Compound & System & Theory & Remark & Result \\
\hline
interstitial O near the interface of amorphous ZrO2 on amorphous Al2O3 & 4.9 Å into the amorphous Al2O3 from interface 1, bonded to 2 Al + 1 O at charge +2, bonded to 4 Al at charge -2 & TASK & one site in one model; includes a wider rearrangement of the stack; the same calculation in HSE06 missed its lab check & transition level above valence band of amorphous ZrO2 (0/-2) 1.18 eV \\
near-interface oxygen vacancy in a-ZrO2/a-SiO2 & a-ZrO2 side of interface 1, d = 0.3 Å & TASK & one site in one model; the glass itself may hold the carrier; the same calculation in HSE06 missed its lab check & transition level above valence band of amorphous ZrO2 (0/-1) 4.18 eV; transition level above valence band of amorphous ZrO2 (-1/-2) 4.33 eV \\